Calculations on cubic ScTiNi<sub>4</sub> in #216 with MACE-MPA-0 (machine-learned potential) (remark: without LO-TO splitting) yield a highest zone-center phonon of 338 cm⁻¹. With DFT-PBEsol, we obtain for tetragonal Cs<sub>4</sub>TlI<sub>4</sub>Cl in #79 ([100] axis strained by +1.6%, remaining dimensions unchanged) (remark: without LO-TO splitting) a highest zone-center phonon of 111 cm⁻¹. With DFT-r2SCAN, we obtain for Pd4SiGe in Imma (remark: without LO-TO splitting) a highest zone-center phonon of 402 cm⁻¹. With DFT-r2SCAN, we obtain for delafossite YCuO<sub>2</sub> in #166 (remark: without LO-TO splitting) a highest zone-center phonon of 679 cm⁻¹. Calculations on spinel CdIn2O4 in Fd-3m with DFT-HSE06 (remark: without LO-TO splitting) yield a highest zone-center phonon of 611 cm⁻¹. Calculations on hexagonal ZrSe<sub>2</sub> in #186 (in the TiSe<sub>2</sub> lattice) with rVV10 (remark: without LO-TO splitting) yield a highest zone-center phonon of 277 cm⁻¹. With DFT (LDA), we obtain for CdCu2SiSe4 in I-42m (remark: without LO-TO splitting) a highest zone-center phonon of 409 cm⁻¹. With DFT-PBEsol, we obtain for monoclinic AlIn<sub>3</sub>P<sub>3</sub>Sb in #6 ([100] axis strained by +2.4%, remaining dimensions unchanged) (remark: without LO-TO splitting) a highest zone-center phonon of 401 cm⁻¹. With DFT-PBEsol, we obtain for monoclinic KHClI in #6 (remark: without LO-TO splitting) a highest zone-center phonon of 1811 cm⁻¹. With DFT-r2SCAN, we obtain for tetragonal V<sub>2</sub>SiO<sub>5</sub> in #141 ([001] axis strained by -4.5%, remaining dimensions unchanged) (remark: without LO-TO splitting) a highest zone-center phonon of 1017 cm⁻¹. With DFT-r2SCAN, we obtain for cubic ZrRhCo<sub>4</sub> in #216 (remark: without LO-TO splitting) a highest zone-center phonon of 290 cm⁻¹. With DFT-PBEsol, we obtain for orthorhombic Cs<sub>4</sub>AgI<sub>3</sub> in #65 (at 4 GPa) (remark: without LO-TO splitting) a highest zone-center phonon of 120 cm⁻¹.